Computed values

LAK on r²SCAN geometries run on a-In-Zn-O (cation ratio In:Zn = 1:3), O atom (bonded to 2 In and 2 Zn; 2.77 Å from the defect) at an O vacancy (charge +2; the missing O was bonded to 1 In and 4 Zn; nearest metals Zn at 2.0 Å, Zn at 2.1 Å, Zn at 2.3 Å, In at 2.4 Å and Zn at 3.0 Å) (remark: such values missed their lab check; a learned potential made the glass; includes a lasting rearrangement of the glass) finished: ¹⁷O QCC (C_Q) = 2.69 MHz
LAK on r²SCAN geometries run on a-InGaZnO (In:Ga:Zn = 1:4:1), O atom (bonded to 1 In and 2 Ga; 3.18 Å from the defect) at an O vacancy (charge 0; the missing O was bonded to 2 Ga and 1 Zn; nearest metals Zn at 1.3 Å, Ga at 1.5 Å, Ga at 2.9 Å, Ga at 3.2 Å and Ga at 3.3 Å) (remark: such values missed their lab check; a learned potential made the glass) finished: ¹⁷O QCC (C_Q) = 4.62 MHz
HSE06 on r²SCAN geometries run on a-In-Zn-O (cation ratio In:Zn = 1:1), O atom (bonded to 3 In and 1 Zn; 3.17 Å from the defect) at an O vacancy holding two H (charge +2; as one H on metal and a hydroxyl; the missing O was bonded to 3 In and 1 Zn; nearest metals Zn at 1.8 Å, In at 2.2 Å, In at 2.3 Å, In at 2.8 Å and In at 3.0 Å) (remark: such values missed their lab check; a learned potential made the glass; the sign means little, as η is near 1) finished: ¹⁷O QCC (C_Q) = 2.14 MHz
HSE06 on r²SCAN geometries run on a-InGaZnO (In:Ga:Zn = 5:1:6), O atom (bonded to 1 In, 1 Ga and 2 Zn; 2.72 Å from the defect) at interstitial H (charge -1; as H on metal; nearest metals Zn at 1.7 Å, In at 1.9 Å, Zn at 2.2 Å, Zn at 3.3 Å and Zn at 3.3 Å) (remark: such values missed their lab check; a learned potential made the glass; usually not the lowest form at this charge) finished: ¹⁷O QCC (C_Q) = 3.50 MHz